Relaxed structures from a DFT study of the ligand transfer F* + AlH(CH3)2 → H* + AlF(CH3)2, which hands H to a top Zr atom (originally bonded to 6 F) on β-ZrF4(-111)

They can include metastable forms and reference structures, such as a clean host or a free molecule. Learned potentials proposed many of the starting structures, and made any amorphous part.

A slab (AlC2F108H7Zr27), relaxed in r2SCAN+rVV10 with the first 40 atoms held:
145
Lattice="12.5928 0 0 -5.6259 14.2797 0 0 0 27.5" pbc="T T F"
F 6.562 5.092 6
F 6.148 13.282 6.017
F -0.37 8.184 6.238
F 1.135 10.67 6.421
F 6.27 8.835 6.526
F -0.159 4.394 6.559
F 0.443 13.901 6.705
F 3.51 0.959 6.776
F 0.489 1.557 6.794
F 4.364 11.042 6.801
F -3.847 11.376 6.829
F 8.179 2.036 6.931
F 2.119 6.652 6.933
F -2.265 6.295 7.135
F 5.268 2.695 7.272
Zr 12.093 0.12 7.498
Zr 0.02 9.569 7.461
F -1.667 10.677 7.642
F 10.385 1.208 7.726
Zr 5.885 4.556 7.659
F 4.163 5.598 7.713
Zr 5.387 9.849 7.846
Zr 4.942 0.502 7.925
Zr -1.109 5.087 8.024
F 9.955 3.728 8.215
F 3.912 8.376 8.154
F -2.123 13.208 8.306
F -4.617 13.315 8.34
F 6.993 10.913 8.529
F 7.528 3.866 8.616
F 1.436 8.527 8.563
Zr -3.421 11.593 8.655
F 5.202 13.104 8.728
Zr 8.681 2.07 8.759
F 0.542 6.084 8.799
Zr 2.582 6.747 8.757
F -1.248 8.412 8.835
F 6.688 1.378 8.873
F 6.454 6.139 8.859
F 0.396 10.797 9.154
F 6.258 8.591 9.343
F -0.279 3.624 9.376
F -3.408 9.62 9.407
F 8.808 0.092 9.472
F -0.153 0.963 9.478
F 4.011 1.565 9.544
F 4.402 10.832 9.533
F 0.058 13.41 9.459
F 5.016 3.988 9.558
F 2.647 4.783 9.659
F -1.966 6.083 9.755
F 10.358 2.158 10.138
F 4.324 6.811 10.08
F 8.285 7.287 10.149
F -1.777 11.552 10.159
F 2.153 12.135 10.172
F 1.714 2.527 10.438
Zr -2.416 7.995 10.425
Zr 4.071 12.691 10.385
Zr 6.232 7.139 10.737
F -4.285 12.063 10.682
F 7.945 2.638 10.794
Zr 3.625 3.167 10.752
F 1.864 7.25 10.813
Zr 0.136 11.911 10.829
Zr -0.331 2.322 10.974
F -0.484 7.918 11.146
F 5.979 12.7 11.108
F 6.771 5.165 11.231
F 0.828 9.949 11.434
F 5.596 2.817 11.625
F 5.671 8.994 11.623
F -0.843 4.265 11.713
F -2.556 9.38 11.847
F -0.534 13.769 11.823
F 0.257 0.445 11.863
F 3.798 14.063 11.9
F 4.008 11.327 11.991
F 9.215 4.342 12.093
F 3.497 4.617 12.125
F -2.525 6.73 12.131
F 3.488 1.688 12.154
F 3.144 8.92 12.188
F 7.458 7.375 12.415
F -3.175 13.651 12.394
F 10.804 1.961 12.452
Zr 7.295 3.616 12.481
F 5.012 6.673 12.45
Zr 1.091 8.185 12.495
F -1.011 11.394 12.496
F 1.429 12.165 12.48
Zr 7.529 12.769 12.507
F 0.837 2.684 12.735
F -0.097 6.522 13.169
F -3.789 11.226 13.153
F 6.302 11.181 13.171
Zr -1.77 5.147 13.327
Zr 4.721 9.732 13.284
F 8.167 1.987 13.365
F 2.369 6.734 13.411
Zr 4.143 0.085 13.522
F -0.708 8.892 13.558
F 5.666 13.592 13.573
F 5.545 4.192 13.652
F 7.763 5.178 13.837
Zr 9.934 0.765 13.897
F 1.614 9.702 13.916
Zr 4.039 5.634 14.039
Zr -2.091 10.383 13.987
F 5.226 1.536 14.139
F 9.109 8.754 14.117
F 6.471 8.895 14.222
F 2.946 13.486 14.259
F 10.014 3.712 14.35
F 2.741 3.933 14.374
F -0.178 4.329 14.392
F -2.088 12.647 14.43
F 0.291 13.413 14.362
F 2.603 1.197 14.474
Zr 7.765 7.228 14.512
F 4.072 8.317 14.451
F 3.66 11.014 14.491
Zr 1.621 11.803 14.549
F -4.668 13.312 14.492
F 11.836 1.635 14.625
F 9.782 6.373 14.626
F 5.861 6.434 14.825
Zr 1.073 2.633 14.86
F -0.23 10.984 14.916
F 9.49 1.196 15.667
F 3.559 5.887 15.831
F -2.586 10.389 15.804
H 0.925 1.144 16.13
H 5.616 12.459 16.098
Al -4.749 13.737 16.284
F 7.874 7.443 16.369
F 1.885 11.977 16.396
F 1.146 3.514 16.517
C 6.069 13.138 16.829
H -2.223 13.916 16.833
H 5.365 13.96 16.986
H -2.819 12.31 17.237
C -3.086 13.367 17.22
H 6.122 12.591 17.774
H -3.212 13.689 18.26

A slab (AlC2F108H7Zr27), relaxed in r2SCAN+rVV10 with the first 40 atoms held:
145
Lattice="12.5928 0 0 -5.6259 14.2797 0 0 0 27.5" pbc="T T F"
F 6.562 5.092 6
F 6.148 13.282 6.017
F -0.37 8.184 6.238
F 1.135 10.67 6.421
F 6.27 8.835 6.526
F -0.159 4.394 6.559
F 0.443 13.901 6.705
F 3.51 0.959 6.776
F 0.489 1.557 6.794
F 4.364 11.042 6.801
F -3.847 11.376 6.829
F 8.179 2.036 6.931
F 2.119 6.652 6.933
F -2.265 6.295 7.135
F 5.268 2.695 7.272
Zr 12.093 0.12 7.498
Zr 0.02 9.569 7.461
F -1.667 10.677 7.642
F 10.385 1.208 7.726
Zr 5.885 4.556 7.659
F 4.163 5.598 7.713
Zr 5.387 9.849 7.846
Zr 4.942 0.502 7.925
Zr -1.109 5.087 8.024
F 9.955 3.728 8.215
F 3.912 8.376 8.154
F -2.123 13.208 8.306
F -4.617 13.315 8.34
F 6.993 10.913 8.529
F 7.528 3.866 8.616
F 1.436 8.527 8.563
Zr -3.421 11.593 8.655
F 5.202 13.104 8.728
Zr 8.681 2.07 8.759
F 0.542 6.084 8.799
Zr 2.582 6.747 8.757
F -1.248 8.412 8.835
F 6.688 1.378 8.873
F 6.454 6.139 8.859
F 0.396 10.797 9.154
F 6.258 8.592 9.345
F -0.278 3.624 9.376
F -3.408 9.62 9.408
F 8.808 0.093 9.471
F -0.154 0.962 9.479
F 4.012 1.565 9.545
F 4.403 10.831 9.534
F 0.059 13.41 9.459
F 5.017 3.988 9.558
F 2.646 4.783 9.659
F -1.966 6.083 9.756
F 10.359 2.159 10.136
F 4.325 6.811 10.08
F 8.285 7.287 10.149
F -1.776 11.552 10.16
F 2.155 12.134 10.171
F 1.715 2.525 10.436
Zr -2.415 7.995 10.425
Zr 4.072 12.69 10.385
Zr 6.232 7.139 10.737
F -4.284 12.064 10.68
F 7.945 2.636 10.797
Zr 3.625 3.168 10.752
F 1.865 7.251 10.812
Zr 0.137 11.911 10.828
Zr -0.33 2.323 10.973
F -0.483 7.917 11.146
F 5.981 12.701 11.108
F 6.773 5.164 11.232
F 0.832 9.948 11.432
F 5.596 2.817 11.626
F 5.671 8.994 11.625
F -0.844 4.265 11.712
F -2.555 9.379 11.848
F -0.535 13.767 11.824
F 0.258 0.447 11.866
F 3.8 14.063 11.897
F 4.01 11.328 11.992
F 9.214 4.341 12.094
F 3.496 4.617 12.125
F -2.526 6.729 12.132
F 3.489 1.688 12.153
F 3.145 8.921 12.189
F 10.803 1.962 12.448
F 5.012 6.671 12.449
F 7.457 7.375 12.416
F -3.175 13.652 12.392
Zr 7.295 3.616 12.482
Zr 1.091 8.185 12.495
F -1.006 11.388 12.493
F 1.431 12.166 12.479
Zr 7.529 12.77 12.508
F 0.84 2.69 12.733
F -3.791 11.223 13.148
F -0.1 6.52 13.168
F 6.303 11.18 13.17
Zr -1.769 5.147 13.328
Zr 4.723 9.733 13.285
F 8.169 1.989 13.374
F 2.365 6.734 13.411
Zr 4.142 0.085 13.521
F -0.706 8.891 13.558
F 5.668 13.592 13.574
F 5.543 4.195 13.652
F 7.764 5.177 13.839
Zr 9.936 0.767 13.894
F 1.613 9.702 13.916
Zr 4.039 5.638 14.04
Zr -2.092 10.384 13.984
F 5.224 1.536 14.139
F 9.11 8.753 14.118
F 6.472 8.896 14.223
F 2.944 13.489 14.253
F 10.018 3.708 14.35
F 2.739 3.936 14.374
F -0.177 4.331 14.395
F 4.074 8.309 14.447
F -2.088 12.638 14.417
F 0.288 13.414 14.36
F 2.597 1.196 14.47
Zr 7.766 7.227 14.512
F 3.657 11.013 14.492
Zr 1.62 11.803 14.548
F -4.663 13.31 14.492
F 11.84 1.642 14.615
F 9.782 6.371 14.627
F 5.863 6.434 14.826
Zr 1.072 2.635 14.858
F -0.23 10.983 14.917
F 9.521 1.163 15.679
F 3.559 5.888 15.832
F -2.592 10.395 15.8
H 0.905 1.139 16.131
Al -4.679 13.735 16.287
F 7.875 7.441 16.37
F 1.885 11.983 16.394
H 5.33 13.338 16.362
F 1.149 3.509 16.519
H 6.244 11.916 16.847
H -2.15 14.048 16.782
C 6.217 13.01 16.908
H -2.646 12.398 17.151
C -2.972 13.438 17.17
H 6.041 13.258 17.958
H -3.088 13.724 18.222

A slab (AlC2F108H7Zr27), relaxed in r2SCAN+rVV10 with the first 40 atoms held:
145
Lattice="12.5928 0 0 -5.6259 14.2797 0 0 0 27.5" pbc="T T F"
F 6.562 5.092 6
F 6.148 13.282 6.017
F -0.37 8.184 6.238
F 1.135 10.67 6.421
F 6.27 8.835 6.526
F -0.159 4.394 6.559
F 0.443 13.901 6.705
F 3.51 0.959 6.776
F 0.489 1.557 6.794
F 4.364 11.042 6.801
F -3.847 11.376 6.829
F 8.179 2.036 6.931
F 2.119 6.652 6.933
F -2.265 6.295 7.135
F 5.268 2.695 7.272
Zr 12.093 0.12 7.498
Zr 0.02 9.569 7.461
F -1.667 10.677 7.642
F 10.385 1.208 7.726
Zr 5.885 4.556 7.659
F 4.163 5.598 7.713
Zr 5.387 9.849 7.846
Zr 4.942 0.502 7.925
Zr -1.109 5.087 8.024
F 9.955 3.728 8.215
F 3.912 8.376 8.154
F -2.123 13.208 8.306
F -4.617 13.315 8.34
F 6.993 10.913 8.529
F 7.528 3.866 8.616
F 1.436 8.527 8.563
Zr -3.421 11.593 8.655
F 5.202 13.104 8.728
Zr 8.681 2.07 8.759
F 0.542 6.084 8.799
Zr 2.582 6.747 8.757
F -1.248 8.412 8.835
F 6.688 1.378 8.873
F 6.454 6.139 8.859
F 0.396 10.797 9.154
F -0.287 3.611 9.369
F 6.243 8.582 9.36
F -3.404 9.607 9.429
F 0.052 13.401 9.448
F 8.815 0.095 9.477
F -0.186 0.928 9.496
F 3.998 1.628 9.479
F 4.987 4.049 9.535
F 4.401 10.838 9.539
F 2.604 4.789 9.628
F -1.984 6.064 9.749
F 4.318 6.792 10.083
F 10.342 2.17 10.157
F 8.274 7.272 10.153
F -1.766 11.522 10.171
F 2.145 12.144 10.223
F 1.699 2.519 10.407
Zr -2.422 7.961 10.403
Zr 4.085 12.699 10.401
Zr 3.593 3.216 10.708
Zr 6.227 7.109 10.746
F -4.223 12.112 10.65
F 7.904 2.607 10.828
F 1.87 7.25 10.806
Zr 0.116 11.927 10.84
Zr -0.324 2.297 10.973
F -0.492 7.894 11.121
F 5.974 12.762 11.138
F 6.768 5.146 11.266
F 5.54 2.893 11.547
F 0.712 9.957 11.478
F 5.649 8.958 11.636
F -0.925 4.217 11.684
F -0.457 13.78 11.821
F 0.403 0.446 11.875
F -2.541 9.332 11.868
F 3.741 14.037 11.926
F 3.52 1.644 12.017
F 4.025 11.318 12.004
F 9.136 4.328 12.138
F 3.424 4.618 12.117
F -2.531 6.708 12.12
F 3.099 8.957 12.202
F 7.46 7.339 12.436
F 10.87 1.855 12.46
Zr 7.221 3.548 12.519
F 5.002 6.654 12.451
Zr 1.074 8.161 12.479
F 1.392 12.119 12.511
F -1.122 11.477 12.567
Zr -5.016 12.775 12.557
F -2.975 13.572 12.562
F 0.828 2.746 12.717
F -0.102 6.443 13.079
F 6.318 11.143 13.146
F -3.728 11.192 13.105
Zr -1.795 5.095 13.314
Zr 4.731 9.739 13.283
F 8.217 1.968 13.384
F 2.316 6.771 13.427
Zr 4.239 0.273 13.501
F -0.695 8.755 13.595
F 5.599 13.558 13.602
F 5.435 4.221 13.654
F 5.592 1.643 13.769
Zr 9.934 0.739 13.93
F 7.687 5.087 13.907
F 1.552 9.693 13.944
Zr -2.108 10.221 13.891
Zr 3.992 5.699 14.068
F 9.131 8.663 14.181
F 6.476 8.862 14.232
F 2.822 1.62 14.303
F 10.041 3.601 14.315
F 2.866 13.468 14.296
F 2.613 4.141 14.405
F -0.216 4.349 14.417
F 4.083 8.257 14.402
F -4.698 13.283 14.367
F 0.184 13.386 14.353
Zr 7.721 7.152 14.533
F 3.611 10.977 14.5
F 9.732 6.284 14.616
Zr 1.575 11.775 14.557
F 11.912 1.614 14.676
Zr 1.08 2.664 14.856
F 5.841 6.422 14.874
F -0.34 10.986 14.863
F -2.187 13.678 15.191
F -2.751 10.726 15.585
F 9.588 1.065 15.743
F 3.579 5.953 15.881
H 1.279 1.051 15.984
F 7.894 7.388 16.383
F 1.766 11.925 16.416
H 4.229 2.046 16.633
F 1.067 3.466 16.555
Al 2.514 0.083 16.661
H -4.596 12.304 16.94
C 3.846 1.327 17.365
C -3.976 12.909 17.603
H 4.714 0.781 17.751
H -3.248 12.24 18.068
H 3.45 1.918 18.196
H -4.617 13.296 18.4

A slab (F107HZr27), relaxed in r2SCAN+rVV10 with the first 40 atoms held:
135
Lattice="12.5928 0 0 -5.6259 14.2797 0 0 0 27.5" pbc="T T F"
F 6.562 5.092 6
F 6.148 13.282 6.017
F -0.37 8.184 6.238
F 1.135 10.67 6.421
F 6.27 8.835 6.526
F -0.159 4.394 6.559
F 0.443 13.901 6.705
F 3.51 0.959 6.776
F 0.489 1.557 6.794
F 4.364 11.042 6.801
F -3.847 11.376 6.829
F 8.179 2.036 6.931
F 2.119 6.652 6.933
F -2.265 6.295 7.135
F 5.268 2.695 7.272
Zr 12.093 0.12 7.498
Zr 0.02 9.569 7.461
F -1.667 10.677 7.642
F 10.385 1.208 7.726
Zr 5.885 4.556 7.659
F 4.163 5.598 7.713
Zr 5.387 9.849 7.846
Zr 4.942 0.502 7.925
Zr -1.109 5.087 8.024
F 9.955 3.728 8.215
F 3.912 8.376 8.154
F -2.123 13.208 8.306
F -4.617 13.315 8.34
F 6.993 10.913 8.529
F 7.528 3.866 8.616
F 1.436 8.527 8.563
Zr -3.421 11.593 8.655
F 5.202 13.104 8.728
Zr 8.681 2.07 8.759
F 0.542 6.084 8.799
Zr 2.582 6.747 8.757
F -1.248 8.412 8.835
F 6.688 1.378 8.873
F 6.454 6.139 8.859
F 0.396 10.797 9.154
F 6.279 8.591 9.327
F -0.267 3.608 9.353
F -3.405 9.608 9.402
F 8.813 0.096 9.461
F -0.192 0.93 9.49
F 4.404 10.835 9.536
F 0.057 13.409 9.459
F 4.062 1.547 9.592
F 5.002 3.98 9.564
F 2.634 4.786 9.678
F -1.963 6.074 9.751
F 4.333 6.815 10.071
F 8.294 7.267 10.131
F 10.35 2.165 10.184
F -1.762 11.549 10.174
F 2.152 12.141 10.181
F 1.739 2.456 10.324
Zr -2.414 7.99 10.419
Zr 4.079 12.695 10.38
F -4.276 12.055 10.614
Zr 6.249 7.142 10.717
F 7.928 2.634 10.806
Zr 3.604 3.165 10.766
F 1.876 7.264 10.807
Zr 0.137 11.92 10.832
Zr -0.311 2.321 10.948
F -0.477 7.882 11.137
F 5.958 12.826 11.12
F 6.787 5.165 11.223
F 0.794 9.949 11.44
F 5.658 8.995 11.591
F 5.577 2.808 11.652
F -0.907 4.265 11.676
F -2.516 9.373 11.828
F -0.468 13.805 11.843
F 0.347 0.521 11.899
F 3.711 14.075 11.894
F 4.028 11.338 11.986
F 9.209 4.309 12.129
F 3.523 4.635 12.128
F -2.534 6.71 12.128
F 3.431 1.732 12.23
F 3.128 8.955 12.189
F -3.079 13.624 12.32
F 5.053 6.684 12.42
F 7.47 7.394 12.402
F 10.904 1.929 12.534
Zr 7.275 3.627 12.485
Zr 1.077 8.188 12.487
F -1.002 11.447 12.531
F 1.449 12.131 12.493
Zr -5.027 12.787 12.515
F 0.933 2.909 12.568
F -3.754 11.192 13.085
F 6.302 11.161 13.101
F -0.115 6.525 13.179
Zr -1.752 5.141 13.324
Zr 4.745 9.735 13.259
F 8.15 2.003 13.407
F 2.341 6.726 13.386
Zr 4.133 0.037 13.527
F -0.712 8.905 13.548
F 5.588 13.587 13.575
F 5.546 4.239 13.653
F 7.781 5.184 13.844
Zr 9.879 0.715 13.852
F 1.599 9.671 13.942
Zr 4.076 5.746 14.036
Zr -2.102 10.398 13.999
F 9.127 8.754 14.095
F 5.149 1.515 14.196
F 6.477 8.905 14.211
F -4.701 13.28 14.315
F 2.89 13.488 14.28
F 10.1 3.69 14.373
F 2.8 4.002 14.393
F -0.093 4.337 14.368
F 4.112 8.197 14.354
F 0.273 13.383 14.364
Zr 7.799 7.236 14.5
F 3.653 10.97 14.479
F -2.118 12.65 14.489
F 2.551 1.135 14.602
F 9.803 6.367 14.628
Zr 1.6 11.765 14.554
F -0.395 1.557 14.686
Zr 1.205 2.682 14.676
F 5.905 6.449 14.841
F -0.236 10.97 14.952
F 9.732 1.105 15.675
F 3.582 5.945 15.834
F -2.591 10.376 15.812
H 1.107 3.247 16.424
F 7.91 7.471 16.353
F 1.912 11.951 16.394

A slab (AlC2F108H7Zr27), relaxed in r2SCAN+rVV10 with the first 40 atoms held:
145
Lattice="12.5928 0 0 -5.6259 14.2797 0 0 0 27.5" pbc="T T F"
F 6.562 5.092 6
F 6.148 13.282 6.017
F -0.37 8.184 6.238
F 1.135 10.67 6.421
F 6.27 8.835 6.526
F -0.159 4.394 6.559
F 0.443 13.901 6.705
F 3.51 0.959 6.776
F 0.489 1.557 6.794
F 4.364 11.042 6.801
F -3.847 11.376 6.829
F 8.179 2.036 6.931
F 2.119 6.652 6.933
F -2.265 6.295 7.135
F 5.268 2.695 7.272
Zr 12.093 0.12 7.498
Zr 0.02 9.569 7.461
F -1.667 10.677 7.642
F 10.385 1.208 7.726
Zr 5.885 4.556 7.659
F 4.163 5.598 7.713
Zr 5.387 9.849 7.846
Zr 4.942 0.502 7.925
Zr -1.109 5.087 8.024
F 9.955 3.728 8.215
F 3.912 8.376 8.154
F -2.123 13.208 8.306
F -4.617 13.315 8.34
F 6.993 10.913 8.529
F 7.528 3.866 8.616
F 1.436 8.527 8.563
Zr -3.421 11.593 8.655
F 5.202 13.104 8.728
Zr 8.681 2.07 8.759
F 0.542 6.084 8.799
Zr 2.582 6.747 8.757
F -1.248 8.412 8.835
F 6.688 1.378 8.873
F 6.454 6.139 8.859
F 0.396 10.797 9.154
F 6.258 8.589 9.341
F -0.266 3.616 9.36
F -3.408 9.622 9.41
F 8.811 0.093 9.474
F -0.166 0.943 9.491
F 4.409 10.833 9.537
F 0.063 13.405 9.452
F 4.023 1.56 9.55
F 5.008 3.987 9.555
F 2.641 4.784 9.665
F -1.968 6.087 9.752
F 10.359 2.168 10.131
F 4.325 6.81 10.078
F 8.285 7.289 10.15
F -1.775 11.553 10.16
F 2.159 12.134 10.175
F 1.722 2.5 10.402
Zr -2.414 7.997 10.427
Zr 4.077 12.693 10.388
Zr 6.233 7.136 10.735
F -4.285 12.068 10.695
F 7.942 2.635 10.796
Zr 3.619 3.164 10.751
F 1.866 7.251 10.812
Zr 0.14 11.912 10.828
Zr -0.325 2.329 10.962
F -0.481 7.919 11.145
F 5.986 12.732 11.113
F 6.766 5.161 11.232
F 0.83 9.95 11.436
F 5.591 2.82 11.621
F 5.679 8.993 11.621
F -0.876 4.274 11.68
F -2.552 9.387 11.848
F -0.524 13.77 11.815
F 0.288 0.47 11.893
F 3.79 14.064 11.9
F 4.021 11.329 11.993
F 9.2 4.348 12.095
F 3.49 4.611 12.131
F -2.522 6.732 12.129
F 3.482 1.686 12.154
F 3.15 8.921 12.184
F 10.81 1.959 12.437
F 5.009 6.673 12.446
F 7.456 7.366 12.417
F -3.164 13.643 12.413
Zr 7.29 3.611 12.482
Zr 1.093 8.184 12.494
F -1.009 11.403 12.497
F 1.434 12.163 12.482
Zr 7.532 12.782 12.522
F 0.855 2.768 12.686
F -0.099 6.518 13.166
F -3.791 11.236 13.178
F 6.308 11.183 13.167
Zr -1.764 5.14 13.32
Zr 4.729 9.726 13.282
F 8.174 1.984 13.362
F 2.364 6.731 13.41
Zr 4.163 0.079 13.522
F -0.702 8.892 13.554
F 5.671 13.589 13.559
F 5.534 4.194 13.654
F 7.755 5.167 13.848
Zr 9.94 0.768 13.887
F 1.622 9.694 13.917
Zr 4.04 5.639 14.037
Zr -2.085 10.382 13.986
F 5.271 1.532 14.094
F 9.107 8.751 14.11
F 6.473 8.895 14.22
F 10.022 3.699 14.34
F 2.96 13.484 14.263
F 2.731 3.917 14.38
F -0.172 4.311 14.368
F 4.075 8.301 14.441
F -2.077 12.645 14.448
F 0.303 13.411 14.368
F 2.65 1.184 14.488
Zr 7.77 7.222 14.51
F 3.668 11.005 14.493
Zr 1.632 11.798 14.549
F -4.676 13.331 14.527
F 11.858 1.619 14.586
F 9.78 6.364 14.62
Zr 1.089 2.613 14.817
F 5.861 6.436 14.822
F -0.216 10.982 14.909
F 9.512 1.204 15.659
F 3.561 5.874 15.831
F -2.547 10.342 15.809
H 5.489 12.497 16.004
F 0.963 1.148 16.299
H 1.113 3.646 16.31
Al -4.807 13.621 16.347
F 7.876 7.442 16.367
F 1.894 11.973 16.396
C 5.969 13.088 16.791
H -2.294 13.562 16.94
H 5.312 13.936 17.002
C -3.215 13.111 17.319
H -3.048 12.035 17.368
H 5.963 12.465 17.689
H -3.332 13.465 18.35

A slab (AlC2F108H7Zr27), relaxed in r2SCAN+rVV10 with the first 40 atoms held:
145
Lattice="12.5928 0 0 -5.6259 14.2797 0 0 0 27.5" pbc="T T F"
F 6.562 5.092 6
F 6.148 13.282 6.017
F -0.37 8.184 6.238
F 1.135 10.67 6.421
F 6.27 8.835 6.526
F -0.159 4.394 6.559
F 0.443 13.901 6.705
F 3.51 0.959 6.776
F 0.489 1.557 6.794
F 4.364 11.042 6.801
F -3.847 11.376 6.829
F 8.179 2.036 6.931
F 2.119 6.652 6.933
F -2.265 6.295 7.135
F 5.268 2.695 7.272
Zr 12.093 0.12 7.498
Zr 0.02 9.569 7.461
F -1.667 10.677 7.642
F 10.385 1.208 7.726
Zr 5.885 4.556 7.659
F 4.163 5.598 7.713
Zr 5.387 9.849 7.846
Zr 4.942 0.502 7.925
Zr -1.109 5.087 8.024
F 9.955 3.728 8.215
F 3.912 8.376 8.154
F -2.123 13.208 8.306
F -4.617 13.315 8.34
F 6.993 10.913 8.529
F 7.528 3.866 8.616
F 1.436 8.527 8.563
Zr -3.421 11.593 8.655
F 5.202 13.104 8.728
Zr 8.681 2.07 8.759
F 0.542 6.084 8.799
Zr 2.582 6.747 8.757
F -1.248 8.412 8.835
F 6.688 1.378 8.873
F 6.454 6.139 8.859
F 0.396 10.797 9.154
F 6.258 8.589 9.34
F -0.265 3.616 9.359
F -3.408 9.622 9.409
F 8.812 0.094 9.476
F -0.167 0.942 9.492
F 4.409 10.833 9.537
F 0.063 13.405 9.453
F 4.024 1.56 9.551
F 5.008 3.988 9.555
F 2.64 4.784 9.664
F -1.968 6.086 9.752
F 10.359 2.17 10.13
F 4.325 6.81 10.077
F 8.285 7.289 10.15
F -1.775 11.554 10.16
F 2.159 12.134 10.175
F 1.722 2.499 10.402
Zr -2.415 7.996 10.427
Zr 4.078 12.692 10.387
Zr 6.233 7.135 10.735
F -4.286 12.069 10.693
F 7.942 2.635 10.796
Zr 3.619 3.165 10.752
F 1.866 7.251 10.811
Zr 0.14 11.912 10.828
Zr -0.325 2.33 10.963
F -0.482 7.917 11.144
F 5.985 12.737 11.114
F 6.768 5.162 11.232
F 0.828 9.949 11.435
F 5.591 2.821 11.62
F 5.677 8.992 11.619
F -0.877 4.274 11.679
F -2.552 9.387 11.846
F -0.521 13.769 11.817
F 0.285 0.471 11.898
F 3.792 14.062 11.904
F 4.022 11.328 11.992
F 9.2 4.346 12.095
F 3.49 4.612 12.131
F -2.524 6.732 12.129
F 3.483 1.687 12.155
F 3.147 8.923 12.184
F 10.807 1.959 12.434
F 5.011 6.671 12.444
F 7.455 7.369 12.417
F -3.161 13.644 12.405
Zr 7.289 3.611 12.483
Zr 1.092 8.183 12.493
F -1.008 11.401 12.497
F 1.435 12.16 12.482
Zr 7.534 12.783 12.521
F 0.855 2.77 12.685
F -0.101 6.518 13.167
F -3.79 11.236 13.174
F 6.31 11.181 13.161
Zr -1.766 5.14 13.32
Zr 4.729 9.725 13.281
F 8.174 1.984 13.363
F 2.361 6.729 13.408
Zr 4.163 0.08 13.521
F -0.703 8.891 13.555
F 5.672 13.583 13.574
F 5.533 4.196 13.654
F 7.756 5.168 13.847
Zr 9.94 0.764 13.884
F 1.619 9.694 13.918
Zr 4.04 5.643 14.037
Zr -2.086 10.383 13.985
F 5.275 1.531 14.093
F 9.109 8.751 14.108
F 6.472 8.897 14.221
F 10.019 3.701 14.342
F 2.959 13.48 14.263
F 2.727 3.921 14.38
F -0.174 4.311 14.368
F 4.077 8.29 14.434
F -2.075 12.647 14.443
F 0.303 13.409 14.369
F 2.652 1.189 14.49
Zr 7.771 7.223 14.51
F 3.668 11 14.492
Zr 1.631 11.796 14.55
F -4.66 13.34 14.518
F 11.855 1.624 14.581
F 9.78 6.365 14.621
Zr 1.087 2.614 14.817
F 5.863 6.436 14.823
F -0.219 10.98 14.913
F 9.515 1.196 15.659
F 3.563 5.875 15.832
F -2.568 10.359 15.804
H 5.729 12.19 16.106
F 0.951 1.146 16.296
H 1.112 3.643 16.312
Al -4.759 13.616 16.343
F 7.877 7.452 16.366
F 1.899 11.965 16.397
H 5.277 13.769 16.741
C 6.045 12.993 16.78
H -2.253 13.706 16.939
H -2.893 12.112 17.31
C -3.137 13.173 17.3
H 6.007 12.578 17.791
H -3.279 13.481 18.342
